First-principles data

Li2NiAlO4 (P2/m)
functional: r2SCAN+U
density: 4.14 g/cm³
energy above competing phases: 13 meV/atom

AlCrVTe4 (Pmc2_1)
functional: r2SCAN meta-GGA
density: 5.40 g/cm³
cohesive energy: 3.47 eV/atom

iron(III) oxide (P6/mmm)
functional: DFT (PBE)
density: 2.32 g/cm³
energy above competing phases: 289 meV/atom
cohesive energy: 4.83 eV/atom
states at Fermi level: 0.50 per eV per atom
measured: Fe2O3 (R-3c): cohesive energy 4.97 eV per atom; Fe2O3 (hematite, R-3c): density 5.26 g/cm³ (from specific gravity)

BaHg2ZnTe4 (I-42m)
functional: r2SCAN+rVV10
density: 7.14 g/cm³
energy above competing phases: 79 meV/atom
cohesive energy: 2.59 eV/atom
states at Fermi level: 0.09 per eV per atom

calcium ferrite (C222_1)
functional: r2SCAN+U
density: 3.38 g/cm³
energy above competing phases: 103 meV/atom
measured: CaFe2O4 (Pnma): density 4.68 g/cm³

NpCoGe (Pnma)
functional: r2SCAN meta-GGA
density: 11.44 g/cm³
energy above competing phases: -31 meV/atom
cohesive energy: 4.81 eV/atom
states at Fermi level: 0.78 per eV per atom

SrRu2Si2 (Fddd)
functional: r2SCAN meta-GGA
density: 5.95 g/cm³
cohesive energy: 5.50 eV/atom
states at Fermi level: 0.21 per eV per atom

Sr2FeN2 (I4/mmm)
functional: DFT (PBE)
density: 4.61 g/cm³
energy above competing phases: 125 meV/atom
cohesive energy: 4.23 eV/atom
states at Fermi level: 0.68 per eV per atom